{"formula": "Si", "case": "Mo_{Si} center, charge 0, spin 1, about Td symmetry, nucleus: Mo with 4 Si at 2.44 to 2.45 Å, part of the defect and with the most spin", "xc": "DD-PBE0 on HSE06 geometries", "remark": "not checked against measurements", "quadrupole coupling constant e²qQ/h of ⁹⁵Mo [MHz]": 0.00}
{"formula": "baddeleyite-type HfO2", "case": "Mo_{i} center, charge +3, spin 1/2, about C1 symmetry, nucleus: Mo with 7 O at 2.03 to 2.29 Å and 1 Hf at 2.50 Å, part of the defect and with the most spin", "xc": "PBEsol on HSE06 geometries", "remark": "not checked against measurements; the sign means little, as η is near 1", "quadrupole coupling constant e²qQ/h of ⁹⁵Mo [MHz]": -8.49}